Simulation summary

1. lanthanum chromate(V) (I4_1/amd): r2SCAN+U 298 K rms displacement ⟨u_c²⟩^(1/2) of lanthanum atoms 0.062 Å, r.m.s. amplitude of thermal vibration of La transverse to the c-axis at T = 298 K 0.090 Å, 298 K rms displacement ⟨u_c²⟩^(1/2) of chromium atoms 0.058 Å, r.m.s. amplitude of thermal vibration of Cr transverse to the c-axis at T = 298 K 0.089 Å, 298 K rms displacement ⟨u_c²⟩^(1/2) of oxygen atoms 0.087 Å, r.m.s. amplitude of thermal vibration of O transverse to the c-axis at T = 298 K 0.125 Å
2. GeI2La2 (R-3m): r2SCAN+rVV10 298 K rms displacement ⟨u_c²⟩^(1/2) of lanthanum atoms 0.100 Å, r.m.s. amplitude of thermal vibration of La transverse to the c-axis at T = 298 K 0.090 Å, 298 K rms displacement ⟨u_c²⟩^(1/2) of germanium atoms 0.099 Å, r.m.s. amplitude of thermal vibration of Ge transverse to the c-axis at T = 298 K 0.093 Å, 298 K rms displacement ⟨u_c²⟩^(1/2) of iodine atoms 0.111 Å, r.m.s. amplitude of thermal vibration of I transverse to the c-axis at T = 298 K 0.123 Å
3. Ba4Ir3TaO12 (R-3m): r²SCAN 298 K rms displacement ⟨u_c²⟩^(1/2) of oxygen atoms 0.085 Å, r.m.s. amplitude of thermal vibration of O transverse to the c-axis at T = 298 K 0.086 Å
4. B2Ba2ClGdO6 (P2_1/m): r²SCAN root-mean-square displacement of boron atoms along a at 298 K 0.081 Å, rms displacement of B along the b axis at 298 K 0.085 Å, 298 K rms displacement ⟨u_c²⟩^(1/2) of boron atoms 0.091 Å, root-mean-square displacement of oxygen atoms along a at 298 K 0.100 Å, rms displacement of O along the b axis at 298 K 0.102 Å, 298 K rms displacement ⟨u_c²⟩^(1/2) of oxygen atoms 0.121 Å
5. S2ScTl (P6_3/mmc): r²SCAN 298 K rms displacement ⟨u_c²⟩^(1/2) of thallium atoms 0.209 Å, r.m.s. amplitude of thermal vibration of Tl transverse to the c-axis at T = 298 K 0.134 Å, 298 K rms displacement ⟨u_c²⟩^(1/2) of scandium atoms 0.098 Å, r.m.s. amplitude of thermal vibration of Sc transverse to the c-axis at T = 298 K 0.087 Å, 298 K rms displacement ⟨u_c²⟩^(1/2) of sulfur atoms 0.094 Å, r.m.s. amplitude of thermal vibration of S transverse to the c-axis at T = 298 K 0.091 Å
6. MnFe3O5 (Cmcm): r2SCAN+U root-mean-square displacement of oxygen atoms along a at 298 K 0.076 Å, rms displacement of O along the b axis at 298 K 0.076 Å, 298 K rms displacement ⟨u_c²⟩^(1/2) of oxygen atoms 0.077 Å
7. Cs2F4V (I4/mmm): r2SCAN+U 298 K rms displacement ⟨u_c²⟩^(1/2) of cesium atoms 0.122 Å, r.m.s. amplitude of thermal vibration of Cs transverse to the c-axis at T = 298 K 0.118 Å, 298 K rms displacement ⟨u_c²⟩^(1/2) of vanadium atoms 0.099 Å, r.m.s. amplitude of thermal vibration of V transverse to the c-axis at T = 298 K 0.083 Å, 298 K rms displacement ⟨u_c²⟩^(1/2) of fluorine atoms 0.124 Å, r.m.s. amplitude of thermal vibration of F transverse to the c-axis at T = 298 K 0.121 Å
8. Sr3MgGe2O8 (C2/c): r²SCAN root-mean-square displacement of strontium atoms along a at 298 K 0.126 Å, rms displacement of Sr along the b axis at 298 K 0.094 Å, 298 K rms displacement ⟨u_c²⟩^(1/2) of strontium atoms 0.090 Å, root-mean-square displacement of magnesium atoms along a at 298 K 0.073 Å, rms displacement of Mg along the b axis at 298 K 0.080 Å, 298 K rms displacement ⟨u_c²⟩^(1/2) of magnesium atoms 0.084 Å
9. Al2MgO6Te (C2/c): r²SCAN root-mean-square displacement of magnesium atoms along a at 298 K 0.088 Å, rms displacement of Mg along the b axis at 298 K 0.076 Å, 298 K rms displacement ⟨u_c²⟩^(1/2) of magnesium atoms 0.073 Å, root-mean-square displacement of aluminum atoms along a at 298 K 0.067 Å, rms displacement of Al along the b axis at 298 K 0.072 Å, 298 K rms displacement ⟨u_c²⟩^(1/2) of aluminum atoms 0.063 Å
10. hexagonal yttrium manganite (P6_3cm): r2SCAN+U 298 K rms displacement ⟨u_c²⟩^(1/2) of yttrium atoms 0.069 Å, r.m.s. amplitude of thermal vibration of Y transverse to the c-axis at T = 298 K 0.059 Å, 298 K rms displacement ⟨u_c²⟩^(1/2) of manganese atoms 0.053 Å, r.m.s. amplitude of thermal vibration of Mn transverse to the c-axis at T = 298 K 0.076 Å, 298 K rms displacement ⟨u_c²⟩^(1/2) of oxygen atoms 0.067 Å, r.m.s. amplitude of thermal vibration of O transverse to the c-axis at T = 298 K 0.075 Å
11. η′-Cu6Sn5: r²SCAN root-mean-square displacement of copper atoms along a at 298 K 0.092 Å, rms displacement of Cu along the b axis at 298 K 0.102 Å, 298 K rms displacement ⟨u_c²⟩^(1/2) of copper atoms 0.104 Å, root-mean-square displacement of tin atoms along a at 298 K 0.097 Å, rms displacement of Sn along the b axis at 298 K 0.092 Å, 298 K rms displacement ⟨u_c²⟩^(1/2) of tin atoms 0.095 Å
12. lead bromochloride (Pnma): r2SCAN+rVV10 root-mean-square displacement of lead atoms along a at 298 K 0.161 Å, rms displacement of Pb along the b axis at 298 K 0.156 Å, 298 K rms displacement ⟨u_c²⟩^(1/2) of lead atoms 0.151 Å, root-mean-square displacement of bromine atoms along a at 298 K 0.129 Å, rms displacement of Br along the b axis at 298 K 0.141 Å, 298 K rms displacement ⟨u_c²⟩^(1/2) of bromine atoms 0.129 Å